DFT results

compound  symmetry  functional  result
Pd2VO6 (palladium vanadium oxide)  P42/mnm  r2SCAN  bulk modulus 234 GPa
Sc3Pt5Bi4  P-43m  r²SCAN+rVV10  volume 22.3 Å³ per atom